At the HSE06 on r2SCAN geometries level, an O atom (bonded to 1 In, 1 Ga and 3 Zn; 3.14 Å from the defect) at interstitial H (charge -1; as a hydroxyl; nearest metals Ga at 2.2 Å, Zn at 2.3 Å, Ga at 2.7 Å, Ga at 2.7 Å and In at 3.0 Å) in amorphous InGaZnO4 (a-InGaZnO4) (remark: such values missed their lab check; a learned potential made the glass; metals trap two of the electrons, and in HSE06 such forms are almost never as stable as charge +1) shows a NQCC C_Q for ¹⁷O of 2.47 MHz.